DFT results

PBE0-D3(BJ)/SMD//B3LYP-D4 run on aqueous cleavage of the Si-O bond of Si(OH)2-O in the ring Si(OH)2O(SiH2O)3 (a cluster model of SiO2) by water, +3 explicit H2O, pure H2O, associative (remark: this method missed its lab check; the change with temperature is unreliable) finished: log10 of the Eyring rate per bond in s⁻¹ (80 °C, in pure water) = -1.2, log10 of the Eyring rate per bond in s⁻¹ (160 °C, in pure water) = -0.5
ωB97M-V/C-PCM//B3LYP-D4 run on aqueous cleavage of the Si-O bond of SiF3-OAs(OH)2 (a cluster model of arsenic-doped oxide) by HF with H3O⁺, explicit solvation by 3 extra waters, 1 molar etchant in preassociated form, associative channel (remark: this method missed its lab check; the change with temperature is unreliable) finished: log10 of the Eyring rate per bond in s⁻¹ (80 °C, 1 mol/L of preassociated etchant) = 4.9
ωB97M-V/C-PCM//B3LYP-D4 run on the aqueous cleavage of the Si-O bond of Si(CH3)(OH)2-OSiH3 (a cluster model of a low-k organosilicate) by water (helped by H2PO4⁻), 3 further explicit waters, etchant at 1 mol/L, associative path (remark: this method missed its lab check; the change with temperature is unreliable) finished: log10 of the Eyring rate per bond in s⁻¹ (80 °C, 1 mol/L of etchant) = -0.1, log10 of the Eyring rate per bond in s⁻¹ (160 °C, 1 mol/L of etchant) = 0.4
ωB97M-V/C-PCM//B3LYP-D4 run on aqueous oxidation of the Si-Si bond of SiH2(OH)-Si(SiH3)(GeH3)2 (a cluster model of SiGe) by peracetic acid, stepwise oxidation mechanism, 3 additional explicit waters, etchant concentration 1 mol/L (remark: this method missed its lab check; the change with temperature is unreliable) finished: log10 of the Eyring rate per bond in s⁻¹ (80 °C, 1 mol/L of etchant) = -3.9
LC-ωPBE-D3(BJ)/SMD//B3LYP-D4 run on Ga–P bond cleavage in Ga(OH)2(H2O)-PH2 (a cluster model of GaP) by HF2⁻ in aqueous solution, 3 additional explicit H₂O, etchant at 1 mol L⁻¹, path starting with binding of the new group at the metal center (remark: this method missed its lab check; the change with temperature is unreliable; the metal has fewer neighbors than in many solids, so may react far more easily than its film; the metal may hold too few waters; ωB97M-V's barriers on metals are below measured ones) finished: log10 of the Eyring rate per bond in s⁻¹ (80 °C, 1 mol/L of etchant) = 3.8
r²SCAN-D4/SMD//B3LYP-D4 run on aqueous oxidation of the Si-Si bond of SiH2(OH)-Si(GeH3)3 (a cluster model of SiGe) by HO2⁻, stepwise oxidation mechanism, 3 additional explicit waters, etchant concentration 1 mol/L (remark: this method missed its lab check; the change with temperature is unreliable) finished: log10 of the Eyring rate per bond in s⁻¹ (80 °C, 1 mol/L of etchant) = 7.9
ωB97M-V/C-PCM//B3LYP-D4 run on the aqueous cleavage of the Si-O bond of SiF3-OSiF3 (a cluster model of SiO2) by OH⁻, 3 further explicit waters, etchant at 1 mol/L, associative path (remark: this method missed its lab check; the change with temperature is unreliable) finished: log10 of the Eyring rate per bond in s⁻¹ (80 °C, 1 mol/L of etchant) = 4.2
ωB97M-V/C-PCM//B3LYP-D4 run on Si-N bond-breaking reaction in wet etching of silicon nitride by aqueous F⁻ (cluster model Si(NH2)2F-NH2), microsolvated by 3 extra waters, 1 mol/L etchant, associative route (remark: this method missed its lab check; the change with temperature is unreliable; ωB97M-V's Si-N barriers are far below those from measured etch rates) finished: log10 of the Eyring rate per bond in s⁻¹ (80 °C, 1 mol/L of etchant) = -0.6
PBE0-D3(BJ)/SMD//B3LYP-D4 run on F⁻-mediated splitting of Sn(OH)3-OSn(OH)3 (SnO2 model cluster) at its Sn–O bond under aqueous conditions, no further explicit waters, etchant at 1 mol/L, a path on which the metal first binds the new group (remark: this method missed its lab check; the change with temperature is unreliable; the metal has fewer neighbors than in many solids, so may react far more easily than its film; the metal may hold too few waters; with so few waters the separated reactants lie too high, so the etchant seems too reactive; ωB97M-V's barriers on metals are below measured ones; forms with a further bridge, which can be much lower, were left out) finished: log10 of the Eyring rate per bond in s⁻¹ (80 °C, 1 mol/L of etchant) = -2.2
PBE0-D3(BJ)/SMD//B3LYP-D4 run on Si–F bond-breaking reaction in the aqueous acid hydrolysis of Si(OH)2F-F by H3O⁺, microsolvated by 3 extra waters, 1 mol/L etchant, associative route (remark: this method missed its lab check; the change with temperature is unreliable; probably too high, as the hydronium must stay beside the bond) finished: log10 of the Eyring rate per bond in s⁻¹ (80 °C, 1 mol/L of etchant) = -2.1, log10 of the Eyring rate per bond in s⁻¹ (160 °C, 1 mol/L of etchant) = -1.5
PBE0-D3(BJ)/SMD//B3LYP-D4 run on the aqueous cleavage of the Ga-As bond of Ga(OH)2(H2O)-AsH2 (a cluster model of GaAs) by H3PO4, no further explicit waters, etchant at 1 mol/L, a path on which the metal first binds the new group (remark: this method missed its lab check; the change with temperature is unreliable; the metal has fewer neighbors than in many solids, so may react far more easily than its film; the metal may hold too few waters; ωB97M-V's barriers on metals are below measured ones) finished: log10 of the Eyring rate per bond in s⁻¹ (80 °C, 1 mol/L of etchant) = 3.5, log10 of the Eyring rate per bond in s⁻¹ (160 °C, 1 mol/L of etchant) = 5.2
LC-ωPBE-D3(BJ)/SMD//B3LYP-D4 run on the aqueous cleavage of the Si-C bond of SiF-CH2 at a corner of the cage Si4(CH2)6, whose other corners bear H (a cluster model of SiC) by water, 3 further explicit waters, in pure water, associative path (remark: this method missed its lab check; the change with temperature is unreliable) finished: log10 of the Eyring rate per bond in s⁻¹ (80 °C, in pure water) = -17.5, log10 of the Eyring rate per bond in s⁻¹ (160 °C, in pure water) = -13.2